cubic CaCoZn<sub>3</sub> (Pm-3m) | SevenNet-l3i5 (machine-learned potential) | lowest ω<sub>opt</sub>(Γ) (< 0 if imaginary): -65.04 cm^-1
rhombohedral ordered Mg<sub>0.25</sub>Cd<sub>0.75</sub>S (R3m) | HSE06 | atomic volume: 25 Å3/atom
cubic Cs<sub>2</sub>I<sub>6</sub>LiLu (Fm-3m) | HSE06 | heat of formation: -1.7 eV per atom
orthorhombic AuNb<sub>6</sub>Ti (Amm2) | r²SCAN | atomic volume: 18 Å3/atom
orthorhombic Ga<sub>2</sub>IrO<sub>6</sub> (Pnnm), -1% [100] uniaxial strain | r²SCAN | longest Ir bond length in the first coordination shell: 1.957 Å | avg. transverse strain ε<sub>T</sub>: 0.208 %
rhombohedral CuF<sub>6</sub>V (R-3) | HSE06 (remark: doubtful) | calculated smallest direct gap: 0.964 eV
trigonal Mo<sub>3</sub>Se<sub>4</sub>Te<sub>2</sub> (P3m1), under an applied pressure of 2 GPa | rev-vdW-DF2 | atomic volume: 22 Å3/atom
orthorhombic ordered Hf<sub>1.5</sub>Zr<sub>2.5</sub>Zn (Amm2) | PET-OMat-S (machine-learned potential) | VRH shear modulus G: 43.53 GPa | E<sub>Hill</sub>: 113.0 GPa | Poisson's ratio (Hill): 0.298 | isotropic aggregate V<sub>P</sub>: 4.158 km/s | aggregate shear-wave velocity V<sub>S</sub>: 2.229 km/s | θ<sub>D</sub> from the mean sound velocity: 267.5 K
trigonal Hf<sub>2</sub>Se<sub>4</sub>Te<sub>2</sub>Zr (P-3m1) | r²SCAN+D3(BJ) | atomic volume: 27 Å3/atom
Fe3CoAl4 (P4/mmm), at 2 GPa | PBEsol | length of lattice vector a: 2.828 Å | unit-cell parameter c: 11.33 Å | density: 6.127 g/cm3 | average nearest-neighbor distance ⟨d<sub>NN</sub>⟩: 2.449 Å | d<sub>min</sub>(Co–first shell): 2.451 Å | longest Co bond length in the first coordination shell: 2.451 Å
tetragonal AlCuMg<sub>2</sub>S<sub>4</sub> (I-42m) | DD-r²SCANH | calculated VBM–CBM gap: 4.0 eV
cubic OSc<sub>3</sub>Sn (Pm-3m) | PBEsol | atomic volume: 17 Å3/atom